r2SCAN run on diamond-cubic Ge (Fd-3m), Si on Ge's site, at the measured lattice, charge 0, atom: Ge with 1 Si at 2.41 Å and 3 Ge at 2.45 Å, 2.4 Å from the defect finished: ground-state partial charge on germanium from Bader analysis = -0.09 e, change in Ge Bader charge relative to the perfect crystal = -0.09 e